Calculated properties

crystal  space group  system  functional  DOS within ~0.4 eV of E<sub>F</sub> [states/eV per atom]
Ti<sub>8</sub>Ru<sub>3</sub>Pd  P4/mmm, #123  neutral Vac<sub>Ru</sub> defect (site 2 of 2), 48-atom supercell  PBEsol  0.916
Hf<sub>2</sub>Zr<sub>6</sub>ON  Fm-3m, #225  -  SCAN  0.771